First-principles data

Zn$_4$Se$_3$S (#160)
functional: DD-r²SCANH with spin-orbit coupling
smallest vertical gap relative to the band gap E$_g$, both from DD-r2SCANH: 0.00 eV

Sr4SnN4 (P-1)
functional: AMSET without the carriers' screening of phonons (r²SCAN's bands fitted to HSE06's, with spin-orbit coupling)
ratio of POP to total scattering rate for holes in the pristine crystal at T = 600 K: 97 %
thermoelectric power factor (PF) anisotropy ratio, best/worst axis, with hole doping optimized for the best axis (AMSET, T = 600 K): 1.9
(S²σ)_max for hole doping along the highest-PF axis (AMSET, T = 600 K): 3.8 μW/(cm K²)
hole conductivity σ$_p$ from AMSET (10¹⁹ holes/cm³, 600 K): 2 S/cm
hole mobility at p = 10¹⁹ cm⁻³ and 600 K (AMSET): 1 cm²/Vs

Ca$_2$Ga$_2$SiO$_6$(OH)$_2$ (#121)
functional: HSE
calculated bandgap energy: 5.54 eV

spinel iron orthogermanate
functional: HSE
calculated minimum direct energy gap: 2.45 eV
observed: optical gap 2.3 eV (spinel, single crystal, approximate, optical absorption edge)

Na5NbO5 (C2/c)
functional: r²SCAN
magnetic moment per atom: 0.00 μ_B/atom

Hg$_5$Te$_4$S (#160)
functional: r²SCAN+rVV10
remark: only rough, in a semimetal
ratio of the two largest principal plasma energies (smaller/larger): 1

Ba$_4$BiSbO (#107), (110) slab
functional: r²SCAN+rVV10
E$_{surf}$: 0.58 J m⁻²

GaS (gallium(II) sulfide) (#160)
functional: G₀W₀@r²SCAN (with r²SCAN's spin-orbit coupling added)
calculated min. direct gap (G0W0, incl. SOC): 3.05 eV
calculated E$_g$,dir − E$_g$ (G0W0+SOC): 0.50 eV

Y2Zr3Si4 (P21/c)
functional: r²SCAN
red-green coordinate a* minus yellow-blue coordinate b*: -1.6

Ba$_3$Co$_2$O$_9$ (#167), temperature: 300, mass of: Co, mass: 300.0
functional: Boltzmann equation in r²SCAN, with Co's mass set to 300
remark: without scattering by spins
average lattice thermal conductivity at 300 K (BTE, r2SCAN) with the atomic mass of one element changed: 2.39 W m-1 K-1
phonon thermal conductivity κ$_{ph}$ in the highest-κ direction at 300 K, from the Boltzmann equation with r2SCAN and a modified mass for one element: 2.61 W m-1 K-1
lattice thermal conductivity along the least conductive direction at 300 K (BTE, r2SCAN, one element's atomic mass modified): 1.96 W m-1 K-1
κ$_{lat}$ anisotropy ratio (max/min) at 300 K from the r2SCAN phonon BTE with mass substitution on a single element: 1.34
κ$_{lat}$ (avg., isotopically pure, 300 K, r2SCAN-BTE, mass of one element modified): 2.40 W m-1 K-1
lattice thermal conductivity along the a axis at 300 K from the Boltzmann transport equation in r2SCAN with the atomic mass of one element changed: 2.61 W m-1 K-1

LiHfSe2 (P-3m1)
functional: r²SCAN
current spin polarization P (majority minus minority): 0.00 %
minimum plasma energy ħω_p over all directions: 1.76 eV
ħω_p (largest principal component): 5.09 eV
product of bulk resistivity and electron mean free path: 17.6 10⁻¹⁶ Ω m²
minimum ρλ over the transport axes: 12.4 10⁻¹⁶ Ω m²
resistivity–mean free path product along the least favorable axis: 101.3 10⁻¹⁶ Ω m²

Zr$_2$Al$_3$ (#43), (011) slab
functional: r²SCAN
E$_{surf}$: 2.00 J m⁻²